Calculated properties

unsupported 8-cation-layer (101) slab cleaved from ferroelectric o-ZrO2 (Pca21), P along [001], double-sided H2O adsorption (2 per face) with 1 H⁺ removed at P+ and re-adsorbed at P−, all per 37 Å² cell by r²SCAN+rVV10 (remark: not checked against measurements) -> layer-averaged bond length for cation layer 1 (layer 1 at the positive polar face) 2.076 angstrom, layer-averaged bond length for cation layer 2 (layer 1 at the positive polar face) 2.150 angstrom, layer-averaged bond length for cation layer 3 (layer 1 at the positive polar face) 2.149 angstrom, layer-averaged bond length for cation layer 4 (layer 1 at the positive polar face) 2.148 angstrom, layer-averaged bond length for cation layer 5 (layer 1 at the positive polar face) 2.149 angstrom, layer-averaged bond length for cation layer 6 (layer 1 at the positive polar face) 2.148 angstrom
a free-standing (-111) film of 5 cation layers cut from monoclinic (P21/c) HfO2, at -3% biaxial strain, bare by r²SCAN+rVV10 (remark: not checked against measurements) -> average bond length in cation layer 1 from the surface (averaged over both surfaces) 2.089 angstrom, average bond length in cation layer 2 from the surface (averaged over both surfaces) 2.102 angstrom, average bond length in cation layer 3 from the surface (averaged over both surfaces) 2.101 angstrom